DFT results

Crystal	Symmetry	Case	Functional	Result	observed
TaNbW2	C2/m	C2/m order with 67% unlike pairs	optB88-vdW	density of states within about 0.4 eV of the Fermi level 0.701 states/eV per atom; energy relative to the C2/m order with 44% unlike pairs 0.878 meV/atom	-
HfTiS4	P-3m1, no. 164	-1% equibiaxial strain in (0001)	r2SCAN+D3(BJ)	lowest optical phonon at the zone centre (negative if imaginary) 29.93 cm⁻¹	-
TiRuO4	P-421m, no. 113	under biaxial strain of +1% in the (100) plane, other dimensions fixed	GGA-PBEsol	density of states within about 0.4 eV of the Fermi level 0.513 states/eV per atom; energy relative to the unstrained cell 3.180 meV/atom; mean in-plane stress, positive in tension 5.232 GPa	-
Y2ScIn3N6	C2, no. 5	ε_[001] = +0.8%, uniaxial	PET-MAD-S 1.6 (machine-learned potential)	volume 13 Å³/atom	-
HfRhGe	P-62m, no. 189	+1.5% equibiaxial strain in (10-10)	GGA-PBEsol	volume 16 Å³/atom	-
CsCl-type SbIn	Pm-3m, no. 221	-	revPBE	density of states within about 0.2 eV of the Fermi level 0.599 states/eV per atom; mean Fermi velocity 11.29 10⁵ m/s	-
BaSrHgAs2	P3m1, no. 156	-	GGA-PBEsol	formation energy -0.8 eV/atom	-
zinc-blende GaAs	F-43m	-	HSE	calculated band gap 0.9 eV	band gap = 1.43 eV (bulk)